Simulation summary

Formula, Case, Method, DOS within ~0.2 eV of E_F [states/eV per atom], Average Fermi velocity [10⁵ m/s], Energy difference ΔE with respect to the unstrained lattice [meV/atom], "Average in-plane normal stress (+ tensile, − compressive) [GPa]"
γ-FeSi₂, +0.5% biaxial strain in the (111) plane, HSEsol, 0.663, 5.408, 0.090, 0.393